Calculated properties

## cubic Y2O3, silicon substituting for yttrium complexed with an yttrium monovacancy, charge -1, spin 1/2, on the Y site with 6 O at a mean 2.28 Å and the Y site with 6 O at a mean 2.28 Å, about C1 symmetry, nucleus: Y with 6 O at 2.24 to 2.35 Å, 5.32 Å from the atom with the most spin
hybrid DFT (HSE06) results
remark: this charge is never the stable one; the isotropic part lacks core polarization
⁸⁹Y Fermi contact coupling a_iso: -0.64 MHz
⁸⁹Y dipolar hyperfine coupling constant T (A∥ = A_iso + 2T): -0.18 MHz